Computed values

r2SCAN run on cubic Ca2HgGe (111) (Fm-3m) finished: ionization energy = 2.9 eV
r2SCAN+rVV10 run on rhombohedral Ba3La2Ge2Se4 (R-3m) finished: volume = 31 Å³/atom
r2SCAN run on monoclinic Li8ZrW6N12 (C2/m) (remark: without scattering by electrons) finished: lattice thermal conductivity along a at 300 K by the Boltzmann equation in r2SCAN = 30.76 W/(m K), lattice thermal conductivity along b at 300 K by the Boltzmann equation in r2SCAN = 51.37 W/(m K), lattice thermal conductivity along c at 300 K by the Boltzmann equation in r2SCAN = 6.13 W/(m K), lattice thermal conductivity in its best direction at 300 K by the Boltzmann equation in r2SCAN = 51.37 W/(m K)
Boltzmann equation in PET-MAD, on a structure that the potential relaxed and DFT didn't run on monoclinic KGaV2O7 (P2_1/c), temperature: 300 finished: mean lattice thermal conductivity at 300 K by the Boltzmann equation in a learned potential = 1.09 W/(m K), lattice thermal conductivity in its best direction at 300 K by the Boltzmann equation in a learned potential = 1.42 W/(m K), lattice thermal conductivity in its worst direction at 300 K by the Boltzmann equation in a learned potential = 0.92 W/(m K), ratio of the best direction's lattice thermal conductivity to the worst's at 300 K by the Boltzmann equation in a learned potential = 1.55, mean lattice thermal conductivity with one isotope of each element at 300 K by the Boltzmann equation in a learned potential = 1.10 W/(m K), mean width of the phonons, as a share of their frequency, at 300 K by the Boltzmann equation in a learned potential = 6.40 %
r2SCAN+U run on orthorhombic copper(II) chromate (Cmcm) (remark: without LO-TO splitting) finished: highest zone-center phonon frequency = 1026 cm-1
DD-r2SCANH run on orthorhombic Al2SiO5 (Imm2) finished: excess of the least direct gap over the band gap by DD-r2SCANH = 0.00 eV
r2SCAN+U run on inverse trirutile Cr2MoO6 finished: shear modulus = 109 GPa, Young's modulus = 282 GPa
r2SCANh run on hexagonal KLiSn2Te3 (P6_3mc) finished: static dielectric constant = 38
r2SCAN run on monoclinic Sn3W2O9 (P2_1/c) finished: electronic permittivity by r2SCAN = 4.11
PBEsol run on tetragonal dizirconium silicide (I4/mcm) finished: shear modulus = 93 GPa, Young's modulus = 226 GPa
HSE06 run on monoclinic In3O3F2 (C2/m) finished: formation energy = -1.8 eV/atom
r2SCAN run on orthorhombic PbLa2O5 (Pnma) finished: shear modulus = 45 GPa, Young's modulus = 119 GPa
r2SCAN+U run on monoclinic Ni5O8 (P2/m) finished: formation energy = -0.9 eV/atom
r2SCAN run on Li4Ag3Se (Cmcm), (130) surface finished: work function = 3.0 eV
r2SCAN run on rhombohedral ordered Sn0.5Ge0.5Te (R3m) finished: density = 6.08 g/cm³, energy above competing phases = 30 meV/atom, cohesive energy = 3.06 eV/atom
r2SCAN run on tetragonal AcMg2Cd4 (I4/mmm) finished: density = 7.05 g/cm³, energy above competing phases = 11 meV/atom, cohesive energy = 1.87 eV/atom, states at Fermi level = 0.38 per eV per atom
HSE06+D3 run on orthorhombic Li2SrS2 (Pnma) finished: net magnetic moment = 0.0 μB/atom
r2SCAN+rVV10 run on cubic Ca2AgBi (Fm-3m) finished: density = 6.03 g/cm³, energy above competing phases = 94 meV/atom, cohesive energy = 3.21 eV/atom, states at Fermi level = 0.05 per eV per atom
r2SCAN, at 300 K with vibrations run on tetragonal FeAl4N5 (I-4) finished: volume at 300 K with vibrations by r2SCAN = 10.76 Å³ per atom
r2SCAN run on KCaH3 (Pnma), (001) surface finished: surface energy = 0.5 J/m2
r2SCAN+rVV10 run on monoclinic La2RuN3 (101) (C2/c) finished: work function = 2.5 eV
r2SCAN run on triclinic Bi3MgZn2O8 (P-1) finished: formation energy = -1.5 eV/atom
r2SCAN+rVV10 run on cubic ordered In0.25Al0.75As (P-43m) finished: volume = 24 Å³/atom
Boltzmann equation in the hybrid HSE06 run on orthorhombic LaWB4 (Pbam) finished: share of the lattice thermal conductivity that is tunnelling between modes at 300 K by the Boltzmann equation in HSE06 = 1.81 %, mean width of the phonons, as a share of their frequency, at 300 K by the Boltzmann equation in HSE06 = 0.41 %